{"formula": "α-cristobalite SiO2(101) with a single-silanol density of 4.9 nm⁻²", "case": "gain peak (mostly the antisymmetric C-H stretch of CH3 bonded to N) in the infrared difference spectrum (after less before, reacting groups only, field normal to the surface, 20 cm-1 line width) of the step O-Mo(NMe2)3* → O-MoH(NMe2)2* + MeN=CH2 (earlier: Mo(NMe2)4 binds at O-H and loses NMe2 as HNMe2), 1.6 nm² supercell", "xc": "r2SCAN+rVV10", "remark": "not checked against measurements; the product may have lower forms", "infrared intensity gained (per cell, as that of one line of the same height) [km/mol]": 9.6}